First-principles data

[MACE-MPA-0 (machine-learned potential)] SrMg2As2O8 (space group P-3) (remark: without LO-TO splitting): highest zone-center phonon frequency = 966 cm⁻¹
[r²SCAN+D3(BJ)] Zr₂TiS₅Se (space group Cm, #8), ε_biax = -2.25% in the (001) plane, all other strains zero: mean distance to the nearest neighbour = 2.490 Å, shortest distance from S to its first shell of neighbours = 2.417 Å, longest distance from S to its first shell of neighbours = 2.565 Å
[DFT (r2SCAN)] Tl₄SeS (space group R-3m, #166) (remark: doubtful: so small a gap may close between the k-points): computed band gap = 0.0 eV
[PET-OMAD-S (machine-learned potential)] Zr3Pt2NiGe3 (space group P3m1), -0.5% biaxial strain in the (11-20) plane: volume = 18 Å³ per atom